DFT results

| formula | space group | functional | result |
|---|---|---|---|
| tetragonal Ba6MgHg | I4/mmm | vdW-DF-C09 | ΔE_f -0.08 eV per atom |
| orthorhombic In2Ga3As2P3 | Imm2 | PBEsol | cell volume per atom 23.1 Å3/atom |